Relaxed structures from a DFT study of a Si vacancy near the interface of Al2O3 on Si(001)

They can include metastable forms and reference structures, such as a clean host or a free molecule. Learned potentials proposed many of the starting structures, and made any amorphous part.

A periodic cell (Al108H8O186Si207, charge -2, net moment 2 μB), relaxed in HSE06:
509
Lattice="10.8885 10.8885 0 -10.8885 10.8885 0 0.0498 0.3116 31.9149" pbc="T T T"
O -6.841 7.102 0.137
O 4.056 7.117 0.112
O 1.464 15.141 0.087
Si -2.491 2.586 0.545
Si 0.249 5.362 0.506
Si -5.771 5.927 0.548
Si -4.869 10.425 0.523
Si 6.031 10.453 0.508
Si 0.247 16.192 0.546
Si 2.597 3.258 0.639
Si 5.13 5.956 0.561
Si -2.514 13.481 0.561
Si -0.175 0.456 0.679
Si -7.841 8.26 0.728
Si 3.065 8.275 0.721
Si -3.136 8.78 0.674
Si 7.763 8.803 0.675
Si -0.184 11.359 0.696
Si 2.575 14.087 0.733
Si 1.415 6.983 1.825
Si 1.391 17.862 1.822
Si 1.436 1.621 1.928
Si -1.258 4.155 1.869
Si -4.066 6.978 1.851
Si 6.824 7.009 1.859
Si -1.384 9.73 1.904
Si 9.518 9.735 1.923
Si -4.021 12.242 1.855
Si 6.904 12.25 1.86
Si -1.321 15.07 1.886
Si 4.094 4.395 1.998
Si -6.573 9.686 2.014
Si 4.33 9.7 2.004
Si 1.438 12.457 1.985
Si 4.137 15.237 2.008
Si -2.635 5.606 3.163
Si 0.046 8.34 3.185
Si -8.035 11.089 3.225
Si 2.869 11.072 3.247
Si -5.406 13.734 3.174
Si 5.579 13.759 3.195
Si -2.679 16.495 3.177
Si 0.056 19.224 3.197
Si 0.012 13.765 3.34
Si 2.727 16.562 3.322
Si 0.04 2.877 3.36
Si 2.698 5.669 3.357
Si -5.333 8.276 3.383
Si 5.556 8.295 3.388
Si -2.679 11.05 3.367
Si 8.24 11.069 3.388
Si -4.047 15.125 4.543
Si -3.92 4.214 4.602
Si -1.302 6.975 4.574
Si -9.459 9.718 4.561
Si 1.445 9.7 4.552
Si 4.198 12.448 4.61
Si -1.319 17.859 4.568
Si -1.285 1.528 4.742
Si 1.38 4.271 4.71
Si -6.757 6.964 4.687
Si 4.116 6.988 4.685
Si -4.007 9.664 4.715
Si 6.904 9.667 4.716
Si -1.319 12.413 4.697
Si -6.788 12.468 4.654
Si 1.4 15.151 4.651
Si -5.341 5.573 5.948
Si 0.006 5.637 6.03
Si 5.475 5.561 5.963
Si -2.629 8.304 6.01
Si -8.117 8.362 5.974
Si 2.774 8.381 5.993
Si -10.768 11.049 6.024
Si 0.088 11.035 5.965
Si -5.413 11.068 5.991
Si 5.546 11.093 6.01
Si -2.704 13.801 5.983
Si 2.802 13.783 5.97
Si 0.037 16.518 5.978
Si -2.632 19.176 6.02
Si 2.665 2.844 6.089
Si -2.521 2.979 6.121
Si 4.092 4.24 7.333
Si -3.998 6.929 7.343
Si 6.847 6.928 7.329
Si 1.423 7.005 7.329
Si -1.266 9.688 7.338
Si 4.155 9.722 7.343
Si 1.439 12.406 7.326
Si 4.181 15.126 7.32
Si -1.324 15.152 7.336
Si 1.419 17.874 7.334
Si -1.267 20.562 7.331
Si -6.776 9.707 7.354
Si -4.05 12.431 7.353
Si 6.94 12.442 7.362
Si 1.213 1.585 7.562
Si -1.031 4.208 7.595
Si -2.6 5.594 8.683
Si 2.725 5.588 8.697
Si -5.382 8.32 8.671
Si 0.071 8.347 8.711
Si 5.499 8.318 8.687
Si -8.166 11.053 8.687
Si -2.648 11.057 8.677
Si 2.784 11.054 8.71
Si 8.315 11.065 8.712
Si -5.434 13.786 8.696
Si 0.05 13.766 8.676
Si 5.536 13.789 8.694
Si -2.676 16.49 8.713
Si 2.813 16.495 8.664
Si 0.075 19.226 8.71
Si 1.148 4.156 9.743
Si -1.062 1.575 9.88
Si -3.96 4.238 10.046
Si 4.127 6.943 10.039
Si -4.02 9.695 10.026
Si 6.909 9.683 10.011
Si -6.809 12.418 10.024
Si 4.164 12.419 10.024
Si 1.433 15.132 10.011
Si -1.305 17.877 10.041
Si -6.713 6.943 10.055
Si -1.318 7.015 10.053
Si -9.465 9.674 10.096
Si 1.417 9.698 10.082
Si -1.305 12.412 10.072
Si -4.047 15.126 10.053
Si 2.613 2.912 11.24
Si -2.571 2.817 11.314
Si 0.078 5.603 11.289
Si -5.378 11.095 11.341
Si 5.564 11.074 11.345
Si 0.023 0.148 11.427
Si -5.303 5.605 11.415
Si 5.518 5.615 11.423
Si -8.097 8.288 11.408
Si 2.781 8.308 11.406
Si 8.223 8.324 11.429
Si -2.668 8.356 11.43
Si -2.706 13.761 11.423
Si 2.777 13.751 11.373
Si 0.067 16.508 11.353
Si 0.047 11.048 11.463
Si -1.32 4.3 12.641
Si 4.212 9.7 12.648
Si -6.794 15.055 12.607
Si 1.405 1.533 12.749
Si 1.385 6.93 12.733
Si -6.689 9.696 12.656
Si 4.199 15.078 12.676
Si -1.332 15.187 12.686
Si -3.964 6.977 12.835
Si -1.354 9.707 12.841
Si 9.546 9.686 12.826
Si -4.06 12.388 12.814
Si 1.427 12.423 12.795
Si 6.91 12.399 12.762
Si 1.407 17.822 12.769
Si -3.984 17.85 12.829
Si -0.039 2.952 14.016
Si 2.825 5.526 13.973
Si -8.024 11.017 14.021
Si 2.884 11 14.039
Si -0.031 13.842 14.043
Si 2.852 16.41 13.995
Si 0.006 8.28 14.132
Si -5.346 8.43 14.088
Si 5.539 8.425 14.086
Si -5.465 13.776 14.114
Si 5.505 13.753 14.125
Si 0.005 19.166 14.146
Si -2.579 5.568 14.184
Si 8.171 11.046 14.24
Si -2.601 16.464 14.205
Si -2.731 11.061 14.261
Si 4.163 6.963 15.236
Si 1.445 4.197 15.332
Si -6.714 6.973 15.252
Si -9.425 9.678 15.329
Si 1.466 9.667 15.332
Si 1.463 15.086 15.345
Si -1.377 1.666 15.491
Si -4.021 4.205 15.504
Si -6.781 12.38 15.53
Si 4.13 12.38 15.525
Si -1.375 12.557 15.509
Si -4.056 15.085 15.493
Si -1.274 6.946 15.652
Si -4.105 9.697 15.697
Si 6.788 9.696 15.684
Si -1.276 17.832 15.665
Si -10.406 11.499 16.368
Si 0.492 11.495 16.371
Si 2.16 2.298 16.54
Si 2.179 13.179 16.542
Si -5.163 5.907 16.627
Si 5.711 5.905 16.622
Si 2.689 8.128 16.597
Si 2.687 19.028 16.597
Si 0.53 5.806 16.739
Si 0.533 16.698 16.742
Si -2.895 8.111 17.005
Si -2.928 13.625 17.025
Si 7.972 13.618 17.027
Si -2.904 18.999 17.005
O 1.581 7.018 17.133
Si -5.284 11.337 17.068
Si 5.611 11.327 17.066
O 1.578 17.915 17.132
O -4.022 6.927 17.276
O -4.03 17.812 17.258
O -3.909 12.278 17.496
O 6.976 12.278 17.495
H 0.178 0.325 17.803
H 4.948 5.347 17.756
O -7.303 8.713 17.798
O 3.588 8.702 17.797
H 0.196 11.205 17.806
H 4.958 16.231 17.754
O 2.154 2.368 18.208
O 0.443 5.054 18.198
O 2.18 13.244 18.21
O 0.455 15.938 18.198
O -2.353 8.757 18.378
O 8.512 8.754 18.386
O -2.601 3.336 18.469
O -2.607 14.24 18.462
O -5.685 11.285 18.709
O 5.208 11.269 18.709
Al 1.042 3.626 19.239
Al 1.069 14.509 19.235
O -9.417 10.034 19.295
O 1.481 10.029 19.303
Al -9.293 11.744 19.258
Al 1.613 11.737 19.266
Al -3.858 11.782 19.392
Al 7.022 11.777 19.388
Al -7.175 8.266 19.453
Al 3.723 8.256 19.453
O 2.474 4.657 19.633
O -5.482 7.592 19.647
O 5.42 7.594 19.633
O -2.101 11.493 19.604
O 8.776 11.487 19.597
O 2.499 15.547 19.613
O 0.335 2.049 19.69
O 0.351 12.935 19.681
Al 1.149 16.926 19.748
Al 1.147 6.04 19.755
O -5.517 15.586 19.845
O 5.41 15.578 19.839
O -2.973 5.595 19.87
Al -2.24 9.624 19.921
Al 8.633 9.627 19.924
O -2.988 16.487 19.874
O 2.238 7.468 20.004
O 2.23 18.359 19.996
Al -3.251 3.76 20.14
Al -4.632 6.14 20.069
O -0.203 7.202 20.107
Al -3.241 14.649 20.142
Al -4.651 17.02 20.074
O -0.213 18.079 20.098
O -3.976 10.16 20.287
O 6.9 10.164 20.31
O -4.304 13.183 20.312
O 6.579 13.175 20.315
Al 0.851 8.774 20.368
Al -6.45 11.126 20.387
Al 4.453 11.101 20.395
Al 0.837 19.661 20.351
O 2.905 11.942 20.486
O -7.999 11.96 20.476
Al -1.069 1.588 20.626
Al 3.876 4.417 20.612
O 0.234 4.677 20.562
Al -1.047 12.476 20.628
Al 3.903 15.301 20.59
O 0.27 15.551 20.564
Al -1.767 6.609 20.712
O -6.611 9.429 20.662
O 4.283 9.408 20.677
Al -1.783 17.51 20.711
O -0.73 9.613 20.82
O -0.741 20.495 20.809
Al -4.881 8.743 20.948
Al 6.016 8.719 20.964
O -2.815 8.09 21.079
O -2.834 18.982 21.089
O -1.831 3.113 21.163
O -1.813 14.007 21.159
O 4.135 13.907 21.643
O -6.767 13.906 21.656
O -4.759 6.566 21.817
O 6.105 6.58 21.82
O -5.654 11.617 21.905
O 5.227 11.609 21.92
O -0.311 0.909 22.047
O 3.396 5.479 22.045
O -0.27 11.8 22.042
Al -8.108 12.786 22.044
O 3.415 16.365 22.021
O 1.367 9.188 22.133
Al 2.811 12.772 22.052
Al -5.039 13.387 22.077
Al 5.856 13.373 22.068
O -3.952 14.93 22.06
O 6.931 14.922 22.076
Al -0.453 15.306 22.135
O 1.353 20.064 22.11
Al -0.442 4.422 22.153
O -1.805 5.675 22.245
O -1.8 16.568 22.237
O 1.508 3.118 22.378
O 1.531 13.984 22.378
Al -0.256 10.018 22.528
Al -0.267 20.901 22.518
O -4.688 9.13 22.713
O 6.201 9.124 22.737
Al 4.65 6.444 22.783
Al 4.667 17.332 22.764
Al -2.685 8.423 22.88
Al 8.186 8.422 22.897
Al -4.228 10.921 22.899
Al 6.66 10.916 22.909
O -3.519 12.543 22.904
O 7.362 12.543 22.919
Al -2.565 3.108 22.976
Al 2.174 4.62 23.025
Al -2.563 13.997 22.972
Al 2.175 15.51 22.978
O 0.72 16.468 23.049
Al -3.66 5.56 23.111
O 0.72 5.588 23.074
Al -3.683 16.445 23.117
O -6.909 7.946 23.236
O -0.897 8.285 23.196
O -0.913 19.166 23.181
O 3.975 7.948 23.272
O -2.552 10.194 23.251
O 8.337 10.195 23.25
O -8.769 11.748 23.285
O 2.17 11.763 23.331
O -0.825 3.151 23.442
Al 2.42 8.749 23.43
O -0.816 14.037 23.436
Al 2.413 19.615 23.392
Al 0.411 1.783 23.506
Al 0.428 12.673 23.51
Al 0 17.85 23.934
Al 0.013 6.972 23.971
O -3.243 7.144 23.967
O -5.556 13.64 23.998
O 5.295 13.603 23.982
O -5.406 16.439 24.015
O 5.484 16.443 24.012
O -3.253 18.024 23.98
O -0.167 10.818 24.25
O -0.157 21.674 24.242
O -2.919 4.343 24.331
Al -5.926 9.172 24.258
Al 4.971 9.162 24.286
O -2.926 15.226 24.313
O 2.986 15.007 24.441
O 2.998 4.08 24.459
O -5.162 10.815 24.48
O 5.735 10.808 24.505
O 1.464 7.827 24.602
O 1.458 18.69 24.561
O -7.711 9.723 24.691
O 3.209 9.755 24.713
Al 4.749 15.074 24.714
Al -1.781 10.475 24.839
Al 9.117 10.466 24.837
Al -6.142 15.091 24.772
Al -8.761 11.3 25.048
Al 2.16 11.31 25.089
Al -5.812 12.304 25.077
Al 5.093 12.295 25.102
O 1.021 2.018 25.287
O 1.055 12.92 25.298
O -0.631 6.146 25.382
O -0.634 17.017 25.351
Al -2.017 5.078 25.619
Al -3.51 7.686 25.65
O -5.203 8.29 25.635
O -7.453 12.396 25.577
Al -2.027 15.946 25.602
Al 7.367 7.669 25.674
O 5.665 8.261 25.67
O -2.346 9.041 25.707
O 8.522 9.038 25.694
O 3.46 12.442 25.698
Al 2.301 3.109 25.887
Al 2.333 14.018 25.854
Al 1.974 8.388 26.243
O -2.38 11.479 26.191
O 8.541 11.483 26.185
Al 1.988 19.31 26.18
O -9.453 10.194 26.433
O 1.443 10.195 26.446
O 1.802 4.892 26.517
O -3.176 6.11 26.457
O 4.495 15.216 26.491
O -6.384 15.283 26.547
O -3.17 16.976 26.465
O -5.054 12.887 26.585
O 5.886 12.892 26.582
O 1.854 15.764 26.59
O -1.022 15.101 26.813
O 3.46 18.315 26.757
O -1.022 4.275 26.89
O 3.418 7.369 26.859
Al 0.278 16.613 26.907
Al 0.299 5.707 26.959
Al 3.402 16.582 27.065
Al 3.279 5.605 27.183
O 0.747 7.508 27.207
Al -3.567 12.255 27.197
Al 7.37 12.254 27.2
O 0.786 18.385 27.159
Al -5.712 8.126 27.418
Al 5.134 8.066 27.445
Al 8.221 9.745 27.357
Al -2.682 9.765 27.36
O -8.038 13.678 27.617
O -3.679 8.3 27.656
O 7.25 8.276 27.668
Al -10.462 10.857 27.747
Al 0.41 10.854 27.747
Al 4.729 13.739 27.688
Al -6.182 13.758 27.712
O 2.755 13.755 27.727
O -0.952 20.612 27.93
Al -1.193 2.995 28.034
O -0.966 9.734 27.955
Al -1.223 13.863 28.002
Al -3.311 6.607 28.176
O -3.848 10.886 28.239
O 7.059 10.88 28.229
O -2.932 13.534 28.179
O 7.982 13.535 28.199
Al -3.276 17.477 28.192
O -5.25 6.547 28.271
O 5.661 6.549 28.336
O -0.269 12.408 28.332
O -0.29 1.51 28.355
O -6.209 9.431 28.392
O 4.692 9.412 28.396
Al -0.282 8.143 28.502
Al -0.243 19.025 28.458
O -1.533 6.952 28.605
O -1.457 17.793 28.564
O 0.506 16.114 28.674
O 0.522 5.364 28.81
O 4.435 12.23 28.792
Al 1.902 15.08 28.815
O 3.318 16.156 28.84
O 1.795 10.946 28.94
O -9.079 11.005 28.928
O -6.442 12.258 28.873
Al -8.182 12.513 28.91
O 3.269 5.246 29.018
Al 2.707 12.429 28.959
O -5.277 14.673 28.982
O 5.596 14.66 28.965
Al 5.463 10.738 29.137
Al -5.451 10.758 29.156
O -2.952 5.22 29.285
O -2.912 16.108 29.302
Al 4.993 16.287 29.427
Al 5.009 5.39 29.469
Al -3.595 14.524 29.542
Al 7.272 14.521 29.539
Al -1.139 5.462 29.633
Al -1.067 16.303 29.628
O -0.933 3.545 29.705
Al 1.767 4.535 29.718
O -0.981 14.4 29.682
O 0.619 19.521 29.809
O 1.648 2.725 29.911
O 0.555 8.608 29.885
O 1.65 13.598 29.873
Al -0.026 2.047 30.165
Al -0.026 12.973 30.182
Al -9.436 9.971 30.353
Al 1.398 9.957 30.388
O -5.154 10.878 30.868
O 5.732 10.92 30.851
O -10.468 11.317 31.039
O 0.41 11.342 31.047
O 5.514 16.452 31.041
O -5.351 16.439 31.083
O -0.642 6.053 31.192
H -2.661 8.727 31.205
H 8.245 8.736 31.212
O -3.339 14.052 31.163
O 7.561 14.066 31.157
O -0.565 16.898 31.172
O -8.255 9.609 31.503
O 2.619 9.614 31.503
H -7.401 13.856 31.487
O 1.609 4.698 31.637
H 3.409 13.767 31.551
O -1.095 1.976 31.859
O -1.088 12.897 31.895
